Simulation summary

crystal	case	method	remark	result
thermal ALD of CoSi2 on Si-terminated CoSi2(111) using Co(iPr-amd)2 followed by SiH3CH3	doses: 10 Pa for 2 s then 100 Pa for 10 s, with 5 s purges, iPr-amd: N,N'-diisopropylacetamidinate	a mean-field microkinetic model on r2SCAN+rVV10//rev-vdW-DF2 (worse than guessing on published processes)	this model missed its lab check; growth from the precursor alone may be false; the precursor already loosens a ligand as it lands; the model has no sink for the precursor's carbon, so any that stays limits growth; the precursor may be bound too weakly, as this method favours another spin; saturation is unsure, as dense layers rebuild the surface; no growth of CoSi2, with solid C favoured; that may be false, as this functional puts deposition too far uphill	net growth per cycle (GPC) of Co at 100 °C 0.00 atoms/nm²; net growth per cycle (GPC) of Si at 100 °C 0.00 atoms/nm²; net growth per cycle (GPC) of Co at 200 °C 0.00 atoms/nm²; net growth per cycle (GPC) of Si at 200 °C 0.00 atoms/nm²
thermal ALD of CoSi on Co/Si-terminated CoSi(100) using Co2(CO)8 and then SiH3Cl	doses: 10 Pa for 2 s then 100 Pa for 10 s, with 5 s purges	a mean-field microkinetic model on r2SCAN+rVV10//rev-vdW-DF2 (worse than guessing on published processes)	this model missed its lab check; growth from the precursor alone may be false; the model has no sink for the precursor's carbon, so any that stays limits growth; the slab's lower magnetic state isn't used; unlimited, CVD-like growth from an endless supply of gas, off the film's composition, with solid C favoured	net growth per cycle (GPC) of Co at 300 °C 2700 atoms/nm²; net growth per cycle (GPC) of Si at 300 °C 5400 atoms/nm²; net growth per cycle (GPC) of Co at 400 °C 160000 atoms/nm²; net growth per cycle (GPC) of Si at 400 °C 310000 atoms/nm²